First-principles data

C1 Ga1 Ta1 Ti1 (P3̄m1) | DFT-r2SCAN | reflectance (589 nm) 47.51 % | real refractive index (589 nm) 3.418 | imaginary part of the refractive index at 589 nm 2.555 | real refractive index (193 nm) 1.770 | imaginary part of the refractive index at 193 nm 2.459